one additional O atom incorporated in an amorphous Ru50Ta50 matrix, not ZPE-corrected, mean across cells | PBEsol on rescaled r2SCAN geometries (remark: not checked against measurements; a learned potential made the glass) | E_sol (most stable site, per atom, vs. triplet O2 gas): -3.31 eV
amorphous SiO2 with 4.1 OH/nm², gain peak (mostly the symmetric C-H stretch of CH3 bonded to C) in the infrared difference spectrum (after less before, reacting groups only, field normal to the surface, 20 cm-1 line width) of the step O-H* + Si(nPr)Cl3 → O-Si(nPr)Cl2* + HCl, cell area 1.5 nm² | r2SCAN+rVV10 (remark: such values missed their lab check in r2SCAN+rVV10; one small patch, and a learned potential made the glass; the product may have lower forms) | harmonic frequency: 3023 cm-1
adsorbed Ru monomer on S-modified Cu(100) (¼ ML S) | transition-state theory on r2SCAN+rVV10 (remark: not checked against measurements; functionals disagree on its spin; the added element's arrangement is assumed) | single-path hopping rate in the most favorable direction at 25 °C: 2.1e-07 s⁻¹ | single-path hopping rate in the most favorable direction at 100 °C: 0.0017 s⁻¹ | single-path hopping rate in the most favorable direction at 250 °C: 47 s⁻¹ | single-path hopping rate in the most favorable direction at 400 °C: 14000 s⁻¹
8-formula-unit perovskite SrTiO3 cell containing 1 Mg and 2 Ta in place of Ti atoms, minimum-energy configuration among those sampled, fully optimized, P1 symmetry, a ≤ b ≤ c in pseudocubic notation | r2SCAN+rVV10 (remark: this method missed its lab check; the cell is polar, so this may be a frozen ferroelectric's response; its symmetry isn't settled; omits the quantum motion that keeps real SrTiO3 non-polar) | polar soft-mode frequency ω_SM along a: 59 cm-1 | soft-mode frequency along the b axis: 59 cm-1 | soft TO mode frequency for E ∥ c: 133 cm-1 | Δε_soft/ε_ion along a: 0.14 | fraction of the b-axis ionic permittivity due to the soft mode: 0.50 | soft-mode fraction of the ionic dielectric constant along c: 0.21
a-In-Zn-O (cation ratio In:Zn = 1:2), O atom (bonded to 1 In and 3 Zn; 3.10 Å from the defect) at interstitial H (charge -1; as a hydroxyl; nearest metals Zn at 2.4 Å, In at 2.4 Å, In at 2.8 Å, Zn at 3.0 Å and In at 3.0 Å) | HSE06 on r2SCAN geometries (remark: such values missed their lab check; a learned potential made the glass; it may ionize in a larger cell; metals trap two of the electrons, and in HSE06 such forms are almost never as stable as charge +1) | ¹⁷O quadrupolar coupling constant C_Q: -3.72 MHz
reaction 4/3 AlH3(N(CH3)3)(g) + RuCl4(g) → Ru(s) + 4/3 AlCl3(g) + 4/3 N(CH3)3(g) + 2 H2(g) | CCSD(T) with measured sublimation enthalpies | enthalpy of reaction at 298 K: -6.97 eV
SF4 on hydroxylated monoclinic HfO2(-111) with 2.3 terminal and 2.3 bridging OH per nm², undissociated, 0.76 molecules/nm² | r2SCAN+rVV10 (remark: not checked against measurements; partly dissociated, with a bond stretched by over 18%; at best metastable, as a reacted form is lower in r2SCAN+rVV10) | E_ads (negative for stable adsorption): -1.27 eV
theta-tantalum nitride, Cr(Ta) | PBEsol (remark: not checked against measurements) | relaxation volume: -4.8 Å³ | dE_f/dε for biaxial strain in the (001) plane, tension positive: 130 meV/% | dE_f/dε (uniaxial stress ∥ [100], tensile ε > 0): 46 meV/%
LaAlO3 with the perovskite structure, orthorhombic Imma film, (001) orientation, biaxial strain of +3% | PBEsol (remark: not checked against measurements) | wavenumber of the lowest-lying optic mode at the Brillouin-zone centre (20-atom cell, no LO–TO splitting): 41 cm-1 | highest zone-centre optical phonon frequency in the 20-atom cell without LO-TO splitting: 722 cm-1
gas-phase ion-pair formation e⁻ + Sc(OMe)2 → Sc(OMe)⁺ + OCH3⁻ + e⁻ | B2GP-PLYP-D3(BJ)//ωB97X-D3(BJ) (remark: not checked against measurements) | thermodynamic threshold energy at 0 K: 9.47 eV
nickel–palladium neutral-atom pair in isolation, lowest potential curve found, separated-atom asymptote set to zero | scalar-relativistic Hartree-Fock (remark: not checked against measurements) | interaction energy ΔE_int at 0.7 Å: 573.3 eV | interaction energy ΔE_int at 0.8 Å: 334.8 eV | interaction energy ΔE_int at 0.9 Å: 205.7 eV | interaction energy ΔE_int at 1 Å: 130.3 eV | interaction energy ΔE_int at 1.1 Å: 82.91 eV | interaction energy ΔE_int at 1.2 Å: 53.95 eV
reaction of HF with SiF(OH)(SiH3)2 in water to give SiF2(OH)(SiH3) and SiH4, 1 M in pure H2O, no dissociation, no explicit solvent waters | r2SCAN-D4/SMD//B3LYP-D4 (remark: checked against only a few measurements; the continuum hydrates HF too weakly) | ΔG_rxn at 25 °C: -157.2 kJ mol⁻¹
zirconium silicate in I4_1/amd, (H(i) + H(i)) complex, charge 0, atom: Zr with 8 O at 2.14 to 2.28 Å and 2 H at 2.22 Å, 2.2 Å from the defect | PBEsol ΔSCF on r2SCAN geometries (remark: such values missed their lab check, which had only other elements) | Zr 3d core-level shift (CLS) referenced to the ideal bulk crystal: 0.12 eV
a (001) superlattice of perovskite SrTiO3 and BaTiO3, 2 and 2 cation planes in turn, stress-free, space group Cm, pseudocubic axes a ≤ b | LDA (remark: not checked against measurements; the cell is polar, so this may be a frozen ferroelectric's response; its symmetry isn't settled; omits the quantum motion that keeps real SrTiO3 non-polar) | ionic polarisation using formal charges: 13.4 μC/cm²
amorphous In-Ga-Zn oxide (In:Ga:Zn = 2:1:1), O atom (bonded to 2 In and 1 Ga; 3.15 Å from the defect) at interstitial H (charge +1; as a hydroxyl; nearest metals Ga at 2.4 Å, In at 2.5 Å, Zn at 2.6 Å, In at 2.6 Å and Zn at 3.0 Å) | r²SCAN (remark: not checked against measurements; a learned potential made the glass; without the cell's charged background, about 0.2 eV higher per unit of positive charge; with the core hole its sign may differ) | O 1s XPS binding energy shift (initial-state approximation) referenced to the mean of all O sites in the defect-free film: 0.10 eV | change in the atom's initial-state O 1s binding energy on introducing the defect: -0.07 eV
Si–O bond cleavage in SiH2(OH)–OSiH3 (HSQ cluster model) by HF2⁻ in aqueous solution, 3 added explicit waters, c(etchant) = 1 mol/L, along the associative path | PBE0-D3(BJ)/SMD//B3LYP-D4 (remark: this method missed its lab check; no saddle was found, so a constrained structure stands in for it) | ΔG(TS2, Si–O cleavage + H transfer) vs. separated reactants at 25 °C: 40.5 kJ mol⁻¹